tetragonal HfZr₂TiSe₈ in P4̄m2, no. 115 was studied in PBE, where its mass density equals 6.119 g/cm^3, its average nearest-neighbor distance ⟨d_NN⟩ equals 2.665 Å, its lattice parameter a equals 4.599 Å, its lattice parameter c equals 13.35 Å and its average distance from the Se site to its 2 nearest neighbors equals 2.665 Å.
Within PBE, tetragonal Ba₃TaTi₂O₉ in P4/mmm, no. 123 is found to have a calculated band gap of 0.00 eV.
Within r2SCAN, trigonal Ta₂NbCo₉ in P3̄m1, no. 164 (under an applied pressure of 5 GPa) is found to have a relative volume change of -1.804 %.
Within PET-OMAD-S (machine-learned potential), Ge2BiSc3Te8 in Pm is found to have a B_0 of 14 GPa.
cinnabar-type HgTe was studied in LDA, where its calculated band gap equals 0.00 eV. Experimentally, HgTe (phase not stated) has a band gap of 0.0 eV (zero-gap material).
Within MACE-MPA-0 (machine-learned potential), rhombohedral Sc₂LaAlO₆ in R3, no. 146 (under an applied pressure of 6 GPa) is found to have a V/N of 11.8 Å³/atom.
tetragonal Sr₂ZrTiO₆ in P4/mmm, no. 123 was studied in rigid-ion Morse (force field), where its minimum optical phonon frequency ω_min at the Γ point (imaginary modes negative) equals -79.22 1/cm.
orthorhombic SnGeO₄ in Cmmm, no. 65 was studied in MACE-MPA-0 (machine-learned potential), where its arithmetic mean of the Voigt and Reuss shear moduli equals 103.2 GPa, its Young's modulus E in the Hill approximation equals 262.2 GPa, its ν_H equals 0.270, its polycrystalline longitudinal sound velocity equals 7.182 km s⁻¹, its speed of sound (shear waves, polycrystal) equals 4.032 km s⁻¹ and its Debye temperature (elastic) equals 598.3 K.